Simulation summary

According to LDA on r2SCAN+rVV10 geometries, a free-standing (-111) film of 2 cation layers cut from monoclinic (P21/c) ZrO2 (in-plane lattice relaxed, with areas as cut, bare) (remark: not checked against measurements) has a surface energy (mean of both faces) of 1.14 J/m2, an energy relative to the bulk monoclinic (P21/c) phase of 790.8 meV per cation and a magnitude of the difference between its faces' vacuum levels of 0.00 eV.
At the r2SCAN+rVV10 level, a free-standing (101) film of 8 cation layers cut from polar orthorhombic (Pca21) Hf0.5Zr0.5O2 (polar axis c, Hf and Zr in alternate planes, with 1 × (NH2⁻ added on the positive face and H⁺ added on the negative face) per 37 Å² cell) (remark: not checked against measurements) shows a surface energy (mean of both faces, relative to the crystal and free NH3 at 0 K) of 1.61 J/m2, an energy relative to the bulk monoclinic (P21/c) phase and free NH3 at 0 K of 501.2 meV per cation, an energy of the crystal that it was cut from relative to the bulk monoclinic (P21/c) phase of 38.7 meV per cation and an energy change from the bare film (per pair of charges put on the faces, taking up NH3, negative if favorable) of -2.740 eV.
At the r2SCAN+rVV10 level, a freestanding (101)-oriented tetragonal HfO$_{2}$ (P42/nmc) thin film with a thickness of 8 cation layers (bare slab, Miller indices for a 3.6 × 3.6 × 5.2 Å cell) (remark: not checked against measurements) shows a surface energy (mean of both faces) of 1.56 J/m2, an energy relative to the bulk monoclinic (P21/c) phase of 399.4 meV per cation, an energy of the crystal that it was cut from relative to the bulk monoclinic (P21/c) phase of 127.8 meV per cation and a magnitude of the difference between its faces' vacuum levels of 0.00 eV.